Simulation summary

CuBa6Sb2(10-10) surface [P-62m, #189] by r2SCAN meta-GGA -> surface energy σ 0.32 J/m^2
PdZnSe2(001) surface [P42/mmc, #131] by r2SCAN meta-GGA -> surface energy σ 0.50 J/m^2
Au2Zr4C3(0001) surface [P-3m1, #164] by r2SCAN meta-GGA -> surface energy σ 0.82 J/m^2
InSiAsO6(10-12) surface [P312, #149] by r2SCAN meta-GGA (remark: may be polar) -> surface energy σ 1.42 J/m^2
Ga2SeS(10-13) surface [P63mc, #186] by r2SCAN+rVV10 (remark: may be polar) -> surface energy σ 0.83 J/m^2
MgSr2O2Cl2(001) surface [I4/mmm, #139] by r2SCAN+rVV10 -> surface energy σ 0.27 J/m^2
In15Y15Pb2O48(11-1) surface [P1, #1] by r2SCAN meta-GGA -> surface energy σ 1.25 J/m^2
Ta3Sr2Cs3O10(001) surface [P21/m, #11] by r2SCAN+rVV10 -> surface energy σ 0.09 J/m^2
BeSr2As2(100) surface [Ibam, #72] by r2SCAN+rVV10 -> surface energy σ 0.70 J/m^2
MoNbO4(011) surface [P21, #4] by r2SCAN meta-GGA (remark: may be polar) -> surface energy σ 1.27 J/m^2
Al4YN5(11-20) surface [P63mc, #186] by r2SCAN meta-GGA -> surface energy σ 1.53 J/m^2
Pt2NiSi3(011) surface [Pnma, #62], no spin by r2SCAN meta-GGA -> surface energy σ 1.48 J/m^2